Computed values

With r²SCAN, we obtain for a neutral Ga vacancy in AlGa2As3 in I-4m2 (54-atom cell) (remark: doubtful: the moment doesn't fit the electron count, so bands are partly filled on this k-mesh) a total spin moment per cell of 1.25 Bohr magnetons and a maximum local spin moment of 0.155 Bohr magnetons.

Calculations on a sheet of ordered GaTe0.5Se0.5 in R3m (thickness 1 layer) with revPBE+D3(BJ) yield a formation enthalpy of -0.30 eV/atom.